{"formula": "K2Pt4GaAl", "sg": "I-4", "xc": "r²SCAN", "calculated density [g/cm3]": 9.20, "cohesive energy per atom [eV atom⁻¹]": 3.95, "density of states at the Fermi energy [per eV per atom]": 0.252}
{"formula": "Fe2Co4AlGe", "sg": "P4/mmm", "xc": "r²SCAN", "site magnetic moment (max.) [μ_B]": 3.04, "saturation magnetization [T]": 1.40, "Fermi-level spin polarization magnitude [%]": 100, "energetic preference for ferromagnetism over the lowest-lying alternative ordering [meV per magnetic atom]": 307}
{"formula": "LaNbF7", "sg": "P2_1/c", "xc": "r2SCAN+rVV10", "calculated Eg (direct) [eV]": 2.68}
{"formula": "Ti2VGa", "sg": "Cmcm", "xc": "r²SCAN", "calculated density [g/cm3]": 5.72, "ΔE vs. competing phases [meV/atom]": -8, "cohesive energy per atom [eV atom⁻¹]": 4.57, "density of states at the Fermi energy [per eV per atom]": 0.64}
{"formula": "ZrTaCo2(010) slab", "sg": "Cmcm", "xc": "GGA-PBEsol", "E_vac − EF [eV]": 3.6}
{"formula": "TiMo2N4", "sg": "Pnnm", "xc": "r2SCAN, harmonic", "lowest optical phonon frequency ω_opt(Γ) in r2SCAN (< 0 if imaginary) [cm-1]": 117, "max. phonon frequency at q = 0 (r2SCAN, without NAC) [cm-1]": 800, "lowest r2SCAN vibrational frequency among modes that double the unit cell (negative for an imaginary mode) [cm-1]": 74, "wavenumber of the largest imaginary mode at the r²SCAN level (written as negative, 0 if absent) [cm-1]": 0, "maximum phonon energy ħω_max (r²SCAN) [cm-1]": 800, "first moment of the normalized r2SCAN phonon density of states [cm-1]": 453}
{"formula": "NiMnS2", "sg": "P63mc", "xc": "r2SCAN+rVV10", "calculated density [g/cm3]": 4.85, "ΔE vs. competing phases [meV/atom]": 10, "cohesive energy per atom [eV atom⁻¹]": 4.43}
{"formula": "CuHfTaTe5", "sg": "P2_1/m", "case": "spin polarization neglected", "xc": "r2SCAN+rVV10", "calculated density [g/cm3]": 7.91, "cohesive energy per atom [eV atom⁻¹]": 4.49, "density of states at the Fermi energy [per eV per atom]": 0.355}
{"formula": "PtSeO5", "sg": "P2_1/c", "xc": "r2SCAN+rVV10", "net magnetic moment μ [μB/atom]": 0.0}
{"formula": "MnGa3As4", "sg": "I-42m", "xc": "r²SCAN", "net magnetic moment μ [μB/atom]": 0.5}
{"formula": "Ca2MnAl3", "sg": "P4332", "case": "(211) surface", "xc": "r²SCAN", "surface energy σ [J m-2]": 1.0}
{"formula": "orthorhombic yttrium orthoaluminate", "xc": "the RPA on formation and cohesion (on r2SCAN's orbitals)", "RPA-calculated E_form [eV atom⁻¹]": -3.71, "RPA atomization energy per atom [eV atom⁻¹]": 6.68, "expt.": "formation enthalpy -1813.4 kJ/mol, or -3.7589 eV/atom (perovskite, 298 K)"}
{"formula": "Sr2RhSe3F", "sg": "P4/mmm", "xc": "r²SCAN", "calculated density [g/cm3]": 4.74, "ΔE vs. competing phases [meV/atom]": 351, "cohesive energy per atom [eV atom⁻¹]": 4.26, "density of states at the Fermi energy [per eV per atom]": 0.31}
{"formula": "CoMnSc2O6", "sg": "P31m", "xc": "r2SCAN+U", "modulus of elasticity in shear [GPa]": 80, "Young's modulus [GPa]": 210}
{"formula": "Na4LiH5", "sg": "Immm", "xc": "r²SCAN", "net magnetic moment μ [μB/atom]": 0.0}
{"formula": "Nb3MnP4", "sg": "P-6m2", "xc": "r2SCAN+rVV10", "remark": "the magnetic order is undecided", "net magnetic moment μ [μB/atom]": 0.4}
{"formula": "Ca3Ga3As4", "sg": "P2_1/m", "xc": "r²SCAN", "calculated Eg (direct) [eV]": 0.45}
{"formula": "ZnSc2Se4", "sg": "Fd-3m", "xc": "r2SCAN+rVV10", "formation enthalpy [eV atom⁻¹]": -1.6}
{"formula": "YOsO4", "sg": "P2_1/c", "xc": "r²SCAN", "net magnetic moment μ [μB/atom]": 0.0}
{"formula": "3C-SiC", "sg": "F-43m", "case": "(110) surface", "xc": "r2SCAN+rVV10", "surface energy σ [J m-2]": 3.4, "expt.": "SiC (hexagonal, P63mc): mean surface energy 3 J/m²"}
{"formula": "Mn4PtAl2B4O12", "sg": "I-42m", "xc": "r2SCAN+U", "average volume per atom [Å³/atom]": 12}
{"formula": "RuS6", "sg": "P2_1/c", "xc": "optB86b-vdW", "average volume per atom [Å³/atom]": 21}
{"formula": "RbFe2S3", "sg": "Cmcm", "xc": "HSE", "calculated Eg (direct) [eV]": 2.49}
{"formula": "YBiHfO5", "sg": "P21/c", "xc": "r2SCAN+rVV10", "formation enthalpy [eV atom⁻¹]": -3.1}
{"formula": "HfCo2Bi", "sg": "P6_3/mmc", "xc": "r2SCAN+rVV10", "net magnetic moment μ [μB/atom]": 0.6}
{"formula": "WSb2F", "sg": "P4/nmm", "xc": "r2SCAN+rVV10", "calculated bandgap [eV]": 0.0}
{"formula": "Cu5GaO3S", "sg": "P-1", "xc": "r2SCAN+rVV10", "formation enthalpy [eV atom⁻¹]": -0.8}
{"formula": "L12 TiPt3", "sg": "Pm-3m", "xc": "r²SCAN", "calculated density [g/cm3]": 17.44, "ΔE vs. competing phases [meV/atom]": -63, "cohesive energy per atom [eV atom⁻¹]": 6.35, "density of states at the Fermi energy [per eV per atom]": 0.25}
{"formula": "GdB2 (gadolinium diboride)", "sg": "P6/mmm", "xc": "r²SCAN", "formation enthalpy [eV atom⁻¹]": -0.5}
{"formula": "VSbF8", "sg": "P-1", "xc": "r2SCAN+U", "calculated density [g/cm3]": 3.64, "ΔE vs. competing phases [meV/atom]": -1}
{"formula": "ScB3S6", "sg": "Pa-3", "xc": "r2SCAN+rVV10", "formation enthalpy [eV atom⁻¹]": -0.8}
{"formula": "Ta2VO7", "sg": "Pnma", "xc": "r2SCAN+U+rVV10", "average volume per atom [Å³/atom]": 11}